DFT results

[DFT (r2SCAN)] NiAuSn (space group F-43m, No. 216): DOS at the Fermi level (SOC included) = 0.51 per eV per atom
[r²SCAN+rVV10] SrPdSnSb (space group Cmcm): DOS at the Fermi level (SOC included) = 0.44 per eV per atom
[DFT (r2SCAN)] Ba12Au5O2 (space group C2/m, No. 12): DOS at the Fermi level (SOC included) = 0.76 per eV per atom
[DFT (r2SCAN)] Li4Sr2CaSb4 (space group Immm, No. 71): DOS at the Fermi level (SOC included) = 0.11 per eV per atom